DFT-r2SCAN run on MnIrSi (space group #62), (101)-oriented surface finished: surface energy γ = 1.90 J/m2
DFT-r2SCAN run on Pd3Cu2 (space group #123), (110)-oriented surface finished: surface energy γ = 1.72 J/m2
DFT-r2SCAN run on Ca7ZnSc16Se32 (space group #12), (22-1)-oriented surface finished: surface energy γ = 0.41 J/m2
DFT-r2SCAN run on TmCu2Si2 (space group #139), (114)-oriented surface finished: surface energy γ = 1.66 J/m2
DFT-r2SCAN run on La3Ge5 (space group #43), (135)-oriented surface finished: surface energy γ = 0.83 J/m2
DFT-r2SCAN run on AgCu2SbTe4 (space group #121), (102)-oriented surface finished: surface energy γ = 0.28 J/m2
DFT-r2SCAN run on Th2Ir6B (space group #225), (211)-oriented surface finished: surface energy γ = 2.18 J/m2
r2SCAN+rVV10 run on BaC2O2N4·3H2O (space group #62), (011)-oriented surface (remark: perhaps lowered by a distortion) finished: surface energy γ = 0.28 J/m2
DFT-r2SCAN run on Co7Al3 (space group #12), (31-2)-oriented surface finished: surface energy γ = 2.24 J/m2
DFT-r2SCAN run on A15 Ta3Au, (210)-oriented surface finished: surface energy γ = 2.58 J/m2
DFT-r2SCAN run on Y3CuSiS7 (space group #173), (11-21)-oriented surface finished: surface energy γ = 0.76 J/m2
DFT-r2SCAN run on Co3B (space group #62), (010)-oriented surface finished: surface energy γ = 2.85 J/m2